DFT results

Crystal	System	Method	Remark	Result
cyclo[CH2CH2CH2CH2CH2CH2CHCH] on the Al/Cu-terminated θ-CuAl2(101) surface	-	optB88-vdW//rev-vdW-DF2	the same calculation in rev-vdW-DF2 missed its lab check on binding energies	ΔG_ads (harmonic approximation, 200 °C, 10 Pa) 0.51 eV; ΔG_ads (harmonic approximation, 300 °C, 10 Pa) 0.77 eV; ΔG_ads (harmonic approximation, 400 °C, 10 Pa) 1.02 eV
c-CH2CH2CH2CH2CH2CH2/Rh(100)	-	r²SCAN+rVV10//rev-vdW-DF2	the same calculation in rev-vdW-DF2 missed its lab check on binding energies	ΔG_ads (harmonic approximation, 200 °C, 10 Pa) 0.13 eV; ΔG_ads (harmonic approximation, 300 °C, 10 Pa) 0.35 eV; ΔG_ads (harmonic approximation, 400 °C, 10 Pa) 0.58 eV
CH3NH2 adsorbed on η2-CuAl(001) terminated by Al and Cu (axes b < c < a)	-	r²SCAN+rVV10//rev-vdW-DF2	the same calculation in rev-vdW-DF2 missed its lab check on binding energies	ΔG_ads (harmonic approximation, 200 °C, 10 Pa) -0.22 eV; ΔG_ads (harmonic approximation, 300 °C, 10 Pa) 0.02 eV; ΔG_ads (harmonic approximation, 400 °C, 10 Pa) 0.26 eV
Al(N(CH3)2)2F/Al-terminated D0₂₃-ZrAl3(110)	-	RPBE//rev-vdW-DF2	the same calculation in rev-vdW-DF2 missed its lab check on binding energies	ΔG_ads (harmonic approximation, 200 °C, 10 Pa) -0.13 eV; ΔG_ads (harmonic approximation, 300 °C, 10 Pa) 0.19 eV; ΔG_ads (harmonic approximation, 400 °C, 10 Pa) 0.51 eV
surface-bound Al(N(CH3)2)2(Me-amd) on Al3Sc(111) terminated by both aluminum and scandium atoms	Me-amd: N,N'-dimethylacetamidinate	r²SCAN+rVV10//rev-vdW-DF2	the same calculation in rev-vdW-DF2 missed its lab check on binding energies	ΔG_ads (harmonic approximation, 200 °C, 10 Pa) -0.23 eV; ΔG_ads (harmonic approximation, 300 °C, 10 Pa) 0.11 eV
adsorbed HCHO on Al-terminated NiAl(100)	-	rev-vdW-DF2	this method missed its lab check on binding energies	ΔG_ads (harmonic approximation, 200 °C, 10 Pa) -1.40 eV; ΔG_ads (harmonic approximation, 300 °C, 10 Pa) -1.14 eV; ΔG_ads (harmonic approximation, 400 °C, 10 Pa) -0.88 eV
Al(Me-amd)(CH3)2 adsorbate on Al-terminated Ni2Al3(10-11)	Me-amd: N,N'-dimethylacetamidinate	optB88-vdW//rev-vdW-DF2	the same calculation in rev-vdW-DF2 missed its lab check on binding energies	ΔG_ads (harmonic approximation, 200 °C, 10 Pa) -0.73 eV; ΔG_ads (harmonic approximation, 300 °C, 10 Pa) -0.37 eV; ΔG_ads (harmonic approximation, 400 °C, 10 Pa) -0.02 eV
Ru(chd)(CO)3 adsorbed on Al/Ru-terminated RuAl(110)	chd: 1,3-cyclohexadiene	rev-vdW-DF2	this method missed its lab check on binding energies	ΔG_ads (harmonic approximation, 200 °C, 10 Pa) -2.18 eV; ΔG_ads (harmonic approximation, 300 °C, 10 Pa) -1.84 eV; ΔG_ads (harmonic approximation, 400 °C, 10 Pa) -1.50 eV
Ti(N(CH3)2)2Cl2 adsorbed on Si/Ti-terminated Ti5Si3(0001)	-	RPBE//rev-vdW-DF2	the same calculation in rev-vdW-DF2 missed its lab check on binding energies	ΔG_ads (harmonic approximation, 200 °C, 10 Pa) 0.52 eV; ΔG_ads (harmonic approximation, 300 °C, 10 Pa) 0.86 eV; ΔG_ads (harmonic approximation, 400 °C, 10 Pa) 1.20 eV
CH2CNCCH adsorbed on the Co/Si termination of CoSi2(110)	-	RPBE//rev-vdW-DF2	the same calculation in rev-vdW-DF2 missed its lab check on binding energies	ΔG_ads (harmonic approximation, 200 °C, 10 Pa) -0.96 eV; ΔG_ads (harmonic approximation, 300 °C, 10 Pa) -0.62 eV; ΔG_ads (harmonic approximation, 400 °C, 10 Pa) -0.28 eV
adsorbed cyclo[CH(SiI3)CHCHCHCH] on TiSi2(131) in the C54 structure with Si/Ti termination (lattice axes ordered a < b < c)	-	rev-vdW-DF2	this method missed its lab check on binding energies; some starts fell apart, so it may be short-lived	ΔG_ads (harmonic approximation, 200 °C, 10 Pa) -0.88 eV; ΔG_ads (harmonic approximation, 300 °C, 10 Pa) -0.57 eV; ΔG_ads (harmonic approximation, 400 °C, 10 Pa) -0.26 eV
C6H6–MoSi2(110) adsorption system (tetragonal substrate, molybdenum/silicon surface termination)	-	r²SCAN+rVV10//rev-vdW-DF2	the same calculation in rev-vdW-DF2 missed its lab check on binding energies	ΔG_ads (harmonic approximation, 200 °C, 10 Pa) 0.32 eV; ΔG_ads (harmonic approximation, 300 °C, 10 Pa) 0.54 eV; ΔG_ads (harmonic approximation, 400 °C, 10 Pa) 0.76 eV
Ir(100) with adsorbed IrO3	-	optB88-vdW//rev-vdW-DF2	the same calculation in rev-vdW-DF2 missed its lab check on binding energies; some starts fell apart, so it may be short-lived	ΔG_ads (harmonic approximation, 200 °C, 10 Pa) -2.43 eV; ΔG_ads (harmonic approximation, 300 °C, 10 Pa) -2.13 eV; ΔG_ads (harmonic approximation, 400 °C, 10 Pa) -1.84 eV
Mo((CH3)3CN)2(N(CH3)2)2 adsorbed on Si-terminated Mo3Si(110)	-	optB88-vdW//rev-vdW-DF2	the same calculation in rev-vdW-DF2 missed its lab check on binding energies	ΔG_ads (harmonic approximation, 200 °C, 10 Pa) -1.34 eV; ΔG_ads (harmonic approximation, 300 °C, 10 Pa) -0.94 eV; ΔG_ads (harmonic approximation, 400 °C, 10 Pa) -0.53 eV
CH3CH(CH3)NCHCH3 on a NiSi(010) surface terminated by both Ni and Si atoms (indexed with b < a < c)	-	r²SCAN+rVV10//rev-vdW-DF2	the same calculation in rev-vdW-DF2 missed its lab check on binding energies	ΔG_ads (harmonic approximation, 200 °C, 10 Pa) -1.08 eV; ΔG_ads (harmonic approximation, 300 °C, 10 Pa) -0.78 eV; ΔG_ads (harmonic approximation, 400 °C, 10 Pa) -0.48 eV
Ru(Me-amd)2(CO)2 adsorbed on Ru(0001)	Me-amd: N,N'-dimethylacetamidinate	optB88-vdW//rev-vdW-DF2	the same calculation in rev-vdW-DF2 missed its lab check on binding energies	ΔG_ads (harmonic approximation, 200 °C, 10 Pa) -2.61 eV; ΔG_ads (harmonic approximation, 300 °C, 10 Pa) -2.19 eV; ΔG_ads (harmonic approximation, 400 °C, 10 Pa) -1.76 eV
SiH3Br on a ScSi(010) surface terminated by both Sc and Si atoms (indexed with c < a < b)	-	optB88-vdW//rev-vdW-DF2	the same calculation in rev-vdW-DF2 missed its lab check on binding energies; some starts fell apart, so it may be short-lived	ΔG_ads (harmonic approximation, 200 °C, 10 Pa) -0.59 eV; ΔG_ads (harmonic approximation, 300 °C, 10 Pa) -0.34 eV; ΔG_ads (harmonic approximation, 400 °C, 10 Pa) -0.10 eV
Pt(111) with adsorbed HCOOH	-	rev-vdW-DF2	this method missed its lab check on binding energies	ΔG_ads (harmonic approximation, 200 °C, 10 Pa) 0.58 eV; ΔG_ads (harmonic approximation, 300 °C, 10 Pa) 0.82 eV; ΔG_ads (harmonic approximation, 400 °C, 10 Pa) 1.06 eV
Mo(111) with adsorbed MoO2I	-	rev-vdW-DF2	this method missed its lab check on binding energies; a pose with a barely broken bond is lower; some starts fell apart, so it may be short-lived	ΔG_ads (harmonic approximation, 200 °C, 10 Pa) -5.56 eV; ΔG_ads (harmonic approximation, 300 °C, 10 Pa) -5.25 eV; ΔG_ads (harmonic approximation, 400 °C, 10 Pa) -4.94 eV
cyclo[C(CH3)(SiCl3)CHCHCHCH] adsorbed on Si-terminated HfSi(210) (axes b < c < a)	-	optB88-vdW//rev-vdW-DF2	the same calculation in rev-vdW-DF2 missed its lab check on binding energies	ΔG_ads (harmonic approximation, 200 °C, 10 Pa) 0.23 eV; ΔG_ads (harmonic approximation, 300 °C, 10 Pa) 0.54 eV; ΔG_ads (harmonic approximation, 400 °C, 10 Pa) 0.84 eV
CH3I adsorbed on Si-terminated ZrSi2(021) (axes c < a < b)	-	optB88-vdW//rev-vdW-DF2	the same calculation in rev-vdW-DF2 missed its lab check on binding energies	ΔG_ads (harmonic approximation, 200 °C, 10 Pa) 0.38 eV; ΔG_ads (harmonic approximation, 300 °C, 10 Pa) 0.60 eV; ΔG_ads (harmonic approximation, 400 °C, 10 Pa) 0.82 eV